DFT results

At the r2SCAN+D3(BJ) level, PtSe<sub>4</sub>Sn (space group P2/m) (+1% equibiaxial strain in (100), other strain components zero) shows a mean distance to the nearest neighbour of 2.561 Å, a shortest distance from Sn to its first shell of neighbours of 2.690 Å and a longest distance from Sn to its first shell of neighbours of 2.719 Å.

At the DFT-PBE level, O<sub>6</sub>SnSr<sub>2</sub>Ta (space group P4/mmm) (using the Ba<sub>2</sub>TaSnO<sub>6</sub> cell parameters) shows a mean distance to the nearest neighbour of 2.227 Å and a mean distance from the Sr site to its 12 nearest neighbours of 2.987 Å.

According to DFT-PBE, low quartz (silica) (+3% equibiaxial strain in (0001), other strain components zero) has a mean distance to the nearest neighbour of 1.629 Å, a shortest distance from O to its first shell of neighbours of 1.629 Å and a longest distance from O to its first shell of neighbours of 1.630 Å.

At the DFT-PBEsol level, Al5P4As (space group I-4) (-3% biaxial strain in the (001) plane, other dimensions held) shows a mean distance to the nearest neighbour of 2.330 Å, a shortest distance from P to its first shell of neighbours of 2.322 Å and a longest distance from P to its first shell of neighbours of 2.327 Å.

According to DFT-PBE, Al<sub>4</sub>In<sub>4</sub>NP<sub>7</sub> (space group Cm) (using the Ga<sub>4</sub>Al<sub>4</sub>NP<sub>7</sub> cell parameters) has a mean distance to the nearest neighbour of 2.243 Å.

At the DFT-PBE level, LaTaP2Br2 (space group R-3m) (on the lattice of LaTaP2Cl2) shows a mean distance to the nearest neighbour of 2.625 Å and a mean distance from the Br site to its 6 nearest neighbours of 2.840 Å.

At the DFT-PBEsol level, CdCu<sub>4</sub>S<sub>8</sub>Sn<sub>2</sub>Zn (space group P-42m) (+1% equibiaxial strain in (001), other strain components zero) shows a mean distance to the nearest neighbour of 2.334 Å, a shortest distance from Sn to its first shell of neighbours of 2.459 Å and a longest distance from Sn to its first shell of neighbours of 2.460 Å.

According to DFT-PBEsol, CaPbS<sub>6</sub>Ti<sub>2</sub> (space group P4/mmm) (using the SrPbTi<sub>2</sub>S<sub>6</sub> cell parameters) has a mean distance to the nearest neighbour of 2.544 Å and a mean distance from the Ca site to its 12 nearest neighbours of 3.317 Å.

According to DFT-PBE, IrMo<sub>6</sub>Pt (space group Pm-3) ([110]–[001] shear strain: +1.12%) has a mean distance to the nearest neighbour of 2.564 Å, a shortest distance from Ir to its first shell of neighbours of 2.786 Å and a longest distance from Ir to its first shell of neighbours of 2.800 Å.

According to DFT-PBEsol, GeO<sub>4</sub>Ti (space group Cmmm) (using the SnGeO<sub>4</sub> cell parameters) has a mean distance to the nearest neighbour of 1.968 Å and a mean distance from the Ti site to its 6 nearest neighbours of 2.001 Å.

At the DFT-PBE level, F<sub>2</sub>LuN<sub>2</sub>Ta (space group P-4m2) (remark: doubtful) shows a mean distance to the nearest neighbour of 2.052 Å.

According to DFT-PBEsol, cubic SrTiO3 (space group Pm-3m) (+2.4% uniaxial strain along [111], other dimensions held) has a mean distance to the nearest neighbour of 2.122 Å, a shortest distance from Ti to its first shell of neighbours of 1.964 Å and a longest distance from Ti to its first shell of neighbours of 1.964 Å.

At the DFT-PBEsol level, YMg3Si2 (space group P6/mmm) (on the lattice of YAg3Si2) shows a mean distance to the nearest neighbour of 2.696 Å and a mean distance from the Mg site to its 8 nearest neighbours of 2.684 Å.

At the DFT-PBE level, Al4P3As (space group R3m) (+3% shear strain between [0001] and [11-20]) shows a mean distance to the nearest neighbour of 2.392 Å, a shortest distance from Al to its first shell of neighbours of 2.384 Å and a longest distance from Al to its first shell of neighbours of 2.475 Å.

According to DFT-PBEsol, cubic lanthanum aluminate (+1.5% equibiaxial strain in (001), other strain components zero) has a mean distance to the nearest neighbour of 2.060 Å, a shortest distance from O to its first shell of neighbours of 1.888 Å and a longest distance from O to its first shell of neighbours of 1.916 Å.

According to DFT-PBEsol, GaSiV<sub>6</sub> (space group Pm-3) (-4.5% equibiaxial strain in (001), other strain components zero) has a mean distance to the nearest neighbour of 2.283 Å, a shortest distance from Si to its first shell of neighbours of 2.508 Å and a longest distance from Si to its first shell of neighbours of 2.570 Å.

According to DFT-PBEsol, AlAs<sub>3</sub>In<sub>2</sub> (space group Cc) (using the In<sub>2</sub>AlP<sub>3</sub> cell parameters) has a mean distance to the nearest neighbour of 2.427 Å and a mean distance from the As site to its 4 nearest neighbours of 2.486 Å.

According to DFT-PBEsol, Mo2Co2NiSi4 (space group P3m1) (+3% biaxial strain in the (0001) plane, other dimensions held) has a mean distance to the nearest neighbour of 2.357 Å, a shortest distance from Si to its first shell of neighbours of 2.312 Å and a longest distance from Si to its first shell of neighbours of 2.805 Å.

At the PBE+D3(BJ) level, SbNbN2Cl2 (space group R3m) (+6.75% shear strain between [1-100] and [0001]) shows a mean distance to the nearest neighbour of 2.297 Å, a shortest distance from Nb to its first shell of neighbours of 2.013 Å and a longest distance from Nb to its first shell of neighbours of 2.085 Å.

According to DFT-PBEsol, Cd3ZnSe4 (space group P3m1) (+4.5% uniaxial strain along [11-20], other dimensions held) has a mean distance to the nearest neighbour of 2.584 Å, a shortest distance from Cd to its first shell of neighbours of 2.637 Å and a longest distance from Cd to its first shell of neighbours of 2.661 Å.

At the DFT-PBEsol level, a sheet of AlVTe4 (+0.8% biaxial strain in its plane) shows a mean distance to the nearest neighbour of 2.715 Å, a height between the outermost atoms of 3.479 Å, a shortest distance from V to its first shell of neighbours of 2.676 Å and a longest distance from V to its first shell of neighbours of 2.741 Å.

According to DFT-PBE, BiO<sub>6</sub>Pb<sub>2</sub>Y (space group P4/mmm) (using the Pb<sub>2</sub>ScBiO<sub>6</sub> cell parameters) has a mean distance to the nearest neighbour of 2.215 Å and a mean distance from the Y site to its 6 nearest neighbours of 2.123 Å.

At the DFT-PBEsol level, a sheet of Ti2S3Se (on the lattice of Mo2S3Se) shows a mean distance to the nearest neighbour of 2.368 Å, a height between the outermost atoms of 3.261 Å and a mean distance from the Ti site to its 6 nearest neighbours of 2.420 Å.

According to DFT-PBE, norsethite BaC<sub>2</sub>MgO<sub>6</sub> (space group R-3m) (+2.25% equibiaxial strain in (10-10), other strain components zero) has a mean distance to the nearest neighbour of 1.547 Å, a shortest distance from Ba to its first shell of neighbours of 2.990 Å and a longest distance from Ba to its first shell of neighbours of 3.395 Å.

At the DFT-PBEsol level, AsGaP<sub>2</sub>Sb<sub>2</sub> (space group Imm2) (using the In<sub>2</sub>GaP<sub>2</sub>As cell parameters) shows a mean distance to the nearest neighbour of 2.456 Å and a mean distance from the Sb site to its 4 nearest neighbours of 2.661 Å.

At the DFT-PBE level, alpha-manganese sulfate (under uniaxial strain of +2.4% in the [010] direction, other dimensions fixed) shows a mean distance to the nearest neighbour of 1.593 Å, a shortest distance from S to its first shell of neighbours of 1.475 Å and a longest distance from S to its first shell of neighbours of 1.514 Å.

According to DFT-PBEsol, CGe<sub>2</sub>Pb (space group R3m) (using the SnGe<sub>2</sub>C cell parameters) has a mean distance to the nearest neighbour of 2.147 Å and a mean distance from the Pb site to its 3 nearest neighbours of 2.298 Å.

At the DFT-PBEsol level, Y2O2Te (space group I4/mmm) (+2% biaxial strain in the (001) plane, other dimensions held) shows a mean distance to the nearest neighbour of 2.487 Å, a shortest distance from O to its first shell of neighbours of 2.244 Å and a longest distance from O to its first shell of neighbours of 2.244 Å.

At the DFT-PBE level, KBiTe2 (space group R-3m) (+1.6% biaxial strain in the (0001) plane, other dimensions held) shows a mean distance to the nearest neighbour of 3.312 Å, a shortest distance from Bi to its first shell of neighbours of 3.208 Å and a longest distance from Bi to its first shell of neighbours of 3.208 Å.

At the DFT-PBEsol level, TiNb3O8 (space group P2/m) (on the lattice of TiV3O8) shows a mean distance to the nearest neighbour of 1.914 Å and a mean distance from the Nb site to its 6 nearest neighbours of 1.977 Å.

According to DFT-PBEsol, O<sub>6</sub>Si<sub>2</sub>Sn (space group C222) (using the GeSi<sub>2</sub>O<sub>6</sub> cell parameters) has a mean distance to the nearest neighbour of 1.634 Å and a mean distance from the Sn site to its 4 nearest neighbours of 1.919 Å.

At the DFT-PBEsol level, Pb<sub>5</sub>Se<sub>3</sub>Te<sub>2</sub> (space group C2/m) (+1% equibiaxial strain in (001), other strain components zero) shows a mean distance to the nearest neighbour of 3.094 Å, a shortest distance from Se to its first shell of neighbours of 3.042 Å and a longest distance from Se to its first shell of neighbours of 3.126 Å.